Calculated properties

r2SCAN, Reuss's bound at 300 K run on Mg2Si2As3P (C2) finished: bulk modulus in the Reuss approximation at T = 300 K from the r2SCAN meta-GGA = 66.7 GPa
r2SCAN, Reuss's bound at 300 K run on MnCo6Al5 (Cmmm) finished: bulk modulus in the Reuss approximation at T = 300 K from the r2SCAN meta-GGA = 169.2 GPa
r2SCAN, Reuss's bound at 300 K run on Pb3GeO8 (Immm) finished: bulk modulus in the Reuss approximation at T = 300 K from the r2SCAN meta-GGA = 138.9 GPa
r2SCAN, Reuss's bound at 300 K run on MgMn2As2 (P-3m1) finished: bulk modulus in the Reuss approximation at T = 300 K from the r2SCAN meta-GGA = 60.3 GPa
r2SCAN, Reuss's bound at 300 K run on Li2MgSi (P-43m) finished: bulk modulus in the Reuss approximation at T = 300 K from the r2SCAN meta-GGA = 42.6 GPa
r2SCAN, Reuss's bound at 300 K run on GdVO3 (Pnma) finished: bulk modulus in the Reuss approximation at T = 300 K from the r2SCAN meta-GGA = 183.0 GPa
r2SCAN, Reuss's bound at 300 K run on Fe5Ga3Ge2 (Cmcm) finished: bulk modulus in the Reuss approximation at T = 300 K from the r2SCAN meta-GGA = 114.3 GPa
r2SCAN, Reuss's bound at 300 K run on ordered HfGe0.25Si0.75 (P21/m) finished: bulk modulus in the Reuss approximation at T = 300 K from the r2SCAN meta-GGA = 148.4 GPa